monoclinic hafnium iodide HfI4 (C2/c, monoclinic), Ho_Hf
functional: r²SCAN+rVV10 with HSE06 band edges
remark: further charges may be stable; 4f levels left out
acceptor ionization energy (0/1-): 1.12 eV
acceptor level (0/1-) below E_c: 1.74 eV

orthorhombic silver magnesium gallium fluoride Ag2MgGaF7 (Imma, orthorhombic), V_Ag[0], 4c position, (x, y, z) = (0.25, 0.25, 0.25), silver-rich environment
functional: r2SCAN
formation energy without structural relaxation: 1.40 eV
total moment difference (final − initial): 1 Bohr magnetons

monoclinic La5Si2BO13 (Pm, monoclinic), (010) facet, outermost layer a half-occupied layer of La, subsurface 2 O, from the bulk band edges
functional: r2SCAN
EA: -0.39 eV

hexagonal GaN, N_i–B_Ga center
functional: HSE06
acceptor ionization energy (0/1-): 2.48 eV
acceptor level (0/1-) below E_c: 0.71 eV

alpha-PbO (P4/nmm), Tb on Pb's site
functional: r²SCAN+rVV10 with HSE06 band edges
remark: further charges may be stable
non-4f unpaired-electron count for net charge +1: 0.00
non-4f unpaired-electron count for net charge 0: 1

orthorhombic Ga3Al2P3S3 (Pmm2, orthorhombic), O_P, 2g position, fractional coordinates 0, 0.17, 0.24, growth environment where the defect forms most readily
functional: r²SCAN with HSE06 band edges
remark: further charges may be stable
defect formation enthalpy with the Fermi energy at midgap: 2.95 eV

Ca4FeN4 (Ibca), (101) surface, ending in half a plane of N over CaN, from the bulk band edges
functional: r2SCAN
EA: 2.07 eV

monoclinic Bi3SeS3 (P2_1/m, monoclinic), (001) facet, outermost layer SeS, subsurface 2 Bi
functional: r²SCAN+rVV10
Δz of surface S (positive away from the slab center): -0.31 Å
Δz of surface Se (positive away from the slab center): -0.29 Å

WMoNiB2 (Imm2), (001) surface, ending in NiB2 over W
functional: r2SCAN
WF: 5.18 eV

Lu2Ti4O11 (C2/c), Ti vacancy, site 8f at 0.03 0.48 0.4
functional: r²SCAN with HSE06 band edges
double acceptor level (1-/2-) above E_v: 2.00 eV
double acceptor level (1-/2-) below E_c: 2.81 eV
transition level (2-/4-) above E_v: 2.14 eV
transition level (2-/4-) below E_c: 2.67 eV

tetragonal hafnium titanium nickel antimonide HfTi2Ni4Sb4 (I-42m, tetragonal), (001) facet, outermost layer a half-occupied layer of Ni, subsurface Sb
functional: r2SCAN
WF: 4.01 eV

monoclinic calcium aluminum phosphide Ca3Al2P4 (C2/c, monoclinic), Ni_Al
functional: r²SCAN with HSE06 band edges
FWHM at 300 K of the luminescence from hole capture by a centre of charge -2: 0.29 eV

monoclinic Ni2Ge3O8 (C2/m, monoclinic), (001) facet, outermost layer a half-occupied layer of Ge, subsurface O, from the bulk band edges
functional: r²SCAN+U
EA: 3.74 eV

MgHg2CdS4 (I-42m), (102) surface, ending in MgHg2CdS4 over MgHg2CdS4
functional: r²SCAN+rVV10
calculated electronic band gap of the surface: 1.12 eV

tetragonal Ga2TeSe2 (I4_1md, tetragonal), V_Se[0], Se-rich limit
functional: r²SCAN+rVV10
defect formation enthalpy ΔH_f: 2.43 eV

cubic barium aluminum niobium oxide Ba2AlNbO6 (Fm-3m, cubic), Si_Al, at the chemical potential limit most favorable to the defect
functional: r²SCAN with HSE06 band edges
remark: further charges may be stable
defect formation enthalpy with the Fermi energy at midgap: 1.24 eV

alpha-Mg2V2O7 (P2_1/c, monoclinic), (010) facet, outermost layer O (out of MgO5), subsurface V, O, MgO4 (out of MgO5) and Mg, from the bulk band edges
functional: r2SCAN
VBM depth below vacuum: 8.58 eV

triclinic Ge4SeS3 (P-1, triclinic), Fe_Ge, 2i Wyckoff site with reduced coordinates (0.38, 0.25, 0.88)
functional: HSE06
remark: further charges may be stable
transition level (0/2-) above E_v: 1.40 eV
transition level (0/2-) below E_c: 0.24 eV

tetragonal niobium copper silicide Nb4CuSi (P4/mcc, tetragonal), (001) facet, outermost layer a half-occupied layer of CuSi, subsurface 4 Nb
functional: r2SCAN
direction-averaged surface stress (tensile positive): 2.6 N/m

orthorhombic cobalt chromium oxide CoCrO4 (Cmcm, orthorhombic), (011) facet, outermost layer 4 O, subsurface Cr, from the bulk band edges
functional: r²SCAN+U
VBM depth below vacuum: 7.58 eV

cubic Y2(CO3)3 (I2_13, cubic)
functional: r²SCAN with HSE06 band edges
remark: only lower bounds
depth of the n-type pinning level below E_C: 2.09 eV

orthorhombic SrCuScSe2S (Cmcm, orthorhombic), Zr_Sc, at the chemical potential limit most favorable to the defect
functional: r²SCAN with HSE06 band edges
remark: further charges may be stable
defect formation enthalpy with the Fermi energy at midgap: 0.01 eV

orthorhombic cesium thallium bromide Cs2TlBr5 (Pnma, orthorhombic), (100) facet, outermost layer Cs, subsurface 3 Br, from the bulk band edges
functional: HSE06
VBM depth below vacuum: 6.40 eV

monoclinic InSbS (C2/m, monoclinic), N_S
functional: r²SCAN+rVV10 with HSE06 band edges
acceptor ionization energy (0/1-): 0.07 eV
acceptor level (0/1-) below E_c: 1.34 eV